Simulation summary

## LiZrRuSb (space group F-43m)
DFT-PBE results
atomic volume: 16.8 Å³/atom

## Eu2OsIr3Si4 (space group P-4m2)
DFT-PBE results
bulk modulus K: 136 GPa

## Sc2InCl5F2 (space group C2/m)
r²SCAN+rVV10 results
atomic volume: 22.6 Å³/atom

## NiMnCl6 (space group R-3)
r²SCAN+rVV10 results
crystal density: 3.45 g/cc
energy above the lowest-energy combination of other phases: 69 meV per atom
atomisation energy per atom: 3.12 eV atom⁻¹

## K2Co2O5 (space group C2/m)
r²SCAN+U results
atomic volume: 16.4 Å³/atom

## TaCo3B2 (space group Cmmm), non-spin-polarized
DFT-PBE results
enthalpy of formation: -0.47 eV atom⁻¹

## La3AcO4Cl4 (space group Pmm2)
DFT-HSE06 results
computed bandgap: 5.80 eV

## Rb2MnCl6 (space group Fm-3m)
r²SCAN+U results
crystal density: 2.98 g/cc

## Fe3O2(SO4)2 (space group P-1)
r²SCAN+U results
largest site-resolved magnetic moment: 3.92 Bohr magnetons
magnetisation μ0M: 0.27 T
lowest energy among non-FM spin configurations, referenced to FM: -107 meV per magnetic atom

## Rb3As7 (space group P-1)
DFT-HSE06 results
computed minimum direct band gap: 2.08 eV

## AgTaCl7 (space group P-1)
r²SCAN+rVV10 results
crystal density: 3.90 g/cc
energy above the lowest-energy combination of other phases: 26 meV per atom
atomisation energy per atom: 3.56 eV atom⁻¹

## NbOsSi (space group Ima2)
DFT-PBE results
net magnetic moment μ: 0.00 μB/atom